First-principles data

[r²SCAN] TiPd2Pt (Cmcm): enthalpy of formation = -0.76 eV atom⁻¹
[r2SCAN+U+rVV10] triclinic NaTl2TiCl6 (No. 2): enthalpy of formation = -1.67 eV atom⁻¹
[r²SCAN] triclinic BaSrCeBiO6 (No. 2): enthalpy of formation = -2.69 eV atom⁻¹
[r²SCAN] monoclinic PdSe2 (No. 12): enthalpy of formation = -0.28 eV atom⁻¹